We ran r2SCAN, of the electrons alone on rhombohedral BiGaO3 (space group R3c, no. 161) and found that its index of refraction (n) is 2.349 and its birefringence δ is 0.066.
When Ga8S9 (space group P-3m1) is calculated with r2SCAN, of the electrons alone, at long wavelengths, the index of refraction (n) is 2.371 and the birefringence δ is 0.388.
We ran r2SCAN, of the electrons alone, at long wavelengths on K2Sr(CO3)2 (space group R-3m) and found that its index of refraction (n) is 1.552 and its birefringence δ is 0.143.
When trigonal Li3BiBr6 (space group P31m, no. 157) is calculated with r2SCAN, of the electrons alone, the index of refraction (n) is 1.835 and the birefringence δ is 0.006.
We ran r2SCAN, of the electrons alone, at long wavelengths on orthorhombic PtSnSe (space group Pca21, no. 29) and found that its index of refraction (n) is 4.520 and its birefringence δ is 0.082.
We ran r2SCAN, of the electrons alone, at long wavelengths on monoclinic SrC4O4 (space group C2/c, no. 15) and found that its index of refraction (n) is 1.733 and its birefringence δ is 0.402.
When InF3 (space group R-3c) is calculated with r2SCAN, of the electrons alone, at long wavelengths, the index of refraction (n) is 1.491 and the birefringence δ is 0.016. In the lab, it shows a refractive index of 1.453 (at 589 nm).
When tetragonal NaBiCr2O8 (space group I-4m2, no. 119) is calculated with r2SCAN, of the electrons alone, at long wavelengths, the index of refraction (n) is 2.107 and the birefringence δ is 0.277.
When tetragonal Pr2O3 (space group P-4m2, no. 115) is calculated with r2SCAN, of the electrons alone, at long wavelengths, the index of refraction (n) is 2.045 and the birefringence δ is 0.132.
When KVMoO6 (space group Cm) is calculated with r2SCAN, of the electrons alone, the index of refraction (n) is 1.943 and the birefringence δ is 0.324.
When triclinic KNO (space group P-1, no. 2) is calculated with r2SCAN, of the electrons alone, at long wavelengths, the index of refraction (n) is 1.592 and the birefringence δ is 0.296.
When rhombohedral WTeO6 (space group R-3, no. 148) is calculated with r2SCAN, of the electrons alone, at long wavelengths, the index of refraction (n) is 2.306 and the birefringence δ is 0.059.
We ran r2SCAN, of the electrons alone, at long wavelengths on tetragonal CdAlBO4 (space group I-4, no. 82) and found that its index of refraction (n) is 1.752 and its birefringence δ is 0.011.
We ran r2SCAN, of the electrons alone, at long wavelengths on monoclinic Na3H(OH)2 (space group C2, no. 5) and found that its index of refraction (n) is 1.559 and its birefringence δ is 0.015.
We ran r2SCAN, of the electrons alone, at long wavelengths on orthorhombic AgCd2InS4 (space group Pmn21, no. 31) and found that its index of refraction (n) is 2.421 and its birefringence δ is 0.022.
We ran r2SCAN, of the electrons alone, at long wavelengths on tetragonal Sr2NF (space group I41/amd, no. 141) and found that its index of refraction (n) is 2.131 and its birefringence δ is 0.135.